DFT results

compound; symmetry; case; theory; remark; result
(112̄0) InGaAlP₃ surface; P3m1, no. 156; 8.0 Å thick film; revPBE; doubtful: it includes the strain energy of another functional's geometry; surface energy 0.6 J/m2
Ca2Mn3O8; C2/m; -; GGA-PBEsol; -; energy of formation -2.3 eV/atom